ThRu4P12 in Im-3, #204, neutral antisite P on the Ru sublattice, 34-atom host supercell, chemical potentials taken from the elemental phases by DFT (r2SCAN) -> formation energy 5.09 eV
ZrTa3C4 in R-3m, #166, neutral interstitial O atom, 32-atom host supercell, chemical potentials taken from the elemental phases by DFT-PBEsol -> formation energy 1.47 eV
Mn2CoPd2Ni3 in Pmm2, neutral Mn vacancy (next to 2 Co, 4 Ni and 6 Pd), 32-atom cell, from the pure elements by SevenNet-l3i5 (machine-learned potential) -> formation energy 0.75 eV
ZrFe10Si2 in C2/m, #12, neutral interstitial N atom, 26-atom host supercell, chemical potentials taken from the elemental phases by DFT (r2SCAN) -> formation energy 0.54 eV
MgCuP in F-43m, #216, neutral antisite Cu on the Mg sublattice, 24-atom host supercell, chemical potentials taken from the elemental phases by hybrid DFT (HSE06) (remark: doubtful: it includes the strain energy of another functional's geometry) -> formation energy 1.43 eV
BaCaZnS3 in Cmcm, #63, neutral missing Ca atom, 36-atom host supercell, chemical potentials taken from the elemental phases by rMS-RPBEl (remark: doubtful: it includes the strain energy of another functional's geometry) -> formation energy 7.16 eV
HfTi7N8 in Cmmm, neutral Ti vacancy (site 3 of 4), 32-atom cell, from the pure elements by hybrid DFT (HSE06) (remark: doubtful: it includes the strain energy of another functional's geometry) -> formation energy 2.76 eV
CaPt2AlSi in P4/nmm, #129, neutral interstitial C atom, 30-atom host supercell, chemical potentials taken from the elemental phases by DFT-PBEsol -> formation energy 2.00 eV
NbTi5C6 in P2/m, #10, neutral antisite Nb on the Ti sublattice (site 2 of 3), 24-atom host supercell, chemical potentials taken from the elemental phases by DFT-PBEsol -> formation energy 0.46 eV
CaGeN in P4/nmm, neutral Ge vacancy, 24-atom cell, from the pure elements by hybrid DFT (HSE06) (remark: doubtful: it includes the strain energy of another functional's geometry) -> formation energy 2.06 eV
Fe2ZrO5 in Cmcm, #63, neutral missing Fe atom, 48-atom host supercell, chemical potentials taken from the elemental phases by DFT (r2SCAN) (remark: doubtful) -> formation energy 5.35 eV
Au4GaSnSb2 in I4/mmm, neutral Sb-on-Au antisite (next to 1 Ga, 4 Sb and 1 Sn), 32-atom cell, from the pure elements by hybrid DFT (HSE06) (remark: doubtful: it includes the strain energy of another functional's geometry) -> formation energy 0.05 eV
Ba2Ir3AgSn4 in P-4m2, #115, neutral Ir self-interstitial, 30-atom host supercell, chemical potentials taken from the elemental phases by hybrid DFT (HSE06) (remark: doubtful: it includes the strain energy of another functional's geometry) -> formation energy 1.08 eV
Hg3Zn5S5Se3 in P3m1, #156, neutral Se self-interstitial, 48-atom host supercell, chemical potentials taken from the elemental phases by hybrid DFT (HSE06) (remark: doubtful: it includes the strain energy of another functional's geometry) -> formation energy 1.54 eV
LaY4 in R-3m, #166, neutral La self-interstitial, Y-rich case, periodic cell with 35 atoms by PET-OMAD-S (machine-learned potential) -> formation energy 0.04 eV
Hf8C5N3 in R-3m, #166, neutral missing C atom (site 2 of 3), 32-atom host supercell, chemical potentials taken from the elemental phases by SCAN+rVV10 (remark: doubtful: it includes the strain energy of another functional's geometry) -> formation energy 2.12 eV